We ran r²SCAN+rVV10 with HSE06 band edges on Ru on Ga's site in zinc-blende GaSb (F-43m) (remark: an unsure finite-size correction; spin-orbit coupling matters here, and is left out; less sure for a partly filled d or f shell; a charge may not be stable; not converged with the cell's size) and found that its transition level above valence band (0/-1) is 0.81 eV and its transition level below conduction band (0/-1) is 0.07 eV.

When S at the hcp Ru Σ7 (21-30)[0001] symmetric tilt GB (one impurity atom per 0.61 nm²) is calculated with RPBE (remark: only its sign in r2SCAN was checked against measurements; the host has moments that may be an artifact), the Rice-Wang change in the work of separation per solute atom (negative if embrittling) (solute left where the cleavage finds it) is -2.21 eV.